Task: estimate the r2SCAN with semicore states result for a Zn atom (bonded to 4 O at 1.93 to 2.00 Å) in low-density amorphous InGaZnO<sub>4</sub> (5.53 g/cm³) (defect-free, quenched sample 7) (remark: such values missed their lab check; a learned potential made the glass; the sign means little, as η is near 1).
Answer: quadrupole coupling C_Q of ⁶⁷Zn 16.3 MHz